DFT results

Th3As4 (space group I-43d) | r²SCAN+rVV10 | bulk modulus K: 105 GPa
ordered Ba$_{0.5}$Sr$_{0.5}$Pd$_{2}$Si$_{2}$ (space group #123), (112) facet | DFT-r2SCAN | workfunction: 3.46 eV
Zn2Mo3O8 (space group P63mc) | r²SCAN+U | shear modulus of elasticity: 75 GPa | Young's modulus: 200 GPa
Er$_{3}$Si$_{4}$Zn$_{4}$ (space group #12) | DFT-r2SCAN | E$_{f}$: -0.55 eV/atom
O$_{5}$PbSi$_{2}$ (space group #62) | DFT-r2SCAN | V/N: 15.8 Å3/atom
rhombohedral antimony telluride (space group #166) | r²SCAN+D4 | computed bandgap: 0.36 eV; vs lab value: band gap = 0.3 eV (300 K)
CuPtTe (space group #164) | r²SCAN+D4 | energy cost of exfoliation per unit area (ΔE$_{exf}$): 41.6 meV/Å² | non-dispersion part of the exfoliation energy: 21.6 meV/Å²
ordered Ba$_{0.5}$Sr$_{0.5}$TiO$_{3}$ (space group #160), Na$_{i}$ defect | the study of a defect (r²SCAN, against HSE06's band edges) | defect formation energy at mid-gap under the most favorable growth conditions: 1.47 eV | E$_{f}$(Na_i) at E$_{F}$ = E$_{VBM}$ + E$_{g}$/2 with μ_Na at its elemental value: 1.47 eV